At the r2SCAN meta-GGA level, RhMnHf$_{2}$ [P4/mmm] (+1.6% [110] uniaxial strain) shows a V/N of 16.4 Å³ per atom.